r2SCAN+rVV10 predicts that CoSeI (Pmmn, no. 59) (remark: the magnetic order is undecided) has a magnetization M of 0.03 μB/atom.